[r2SCAN meta-GGA] amorphous InGaZnO4 of low density (5.53 g/cm³), O atom (bonded to 2 Ga and 2 Zn; 3.79 Å from the defect) at an O vacancy holding one H (charge +1; as H on metal; the missing O was bonded to 1 In and 2 Zn; nearest metals Zn at 1.5 Å, Zn at 1.6 Å, In at 2.5 Å, Ga at 2.9 Å and Zn at 3.4 Å) (remark: not checked against measurements; a learned potential made the glass; without the cell's charged background, about 0.2 eV higher per unit of positive charge; with the core hole its sign may differ): O 1s binding energy shift without final-state effects, relative to the O average in the defect-free film = 0.03 eV, initial-state ΔBE(O 1s) vs. the same atom without the defect = -0.04 eV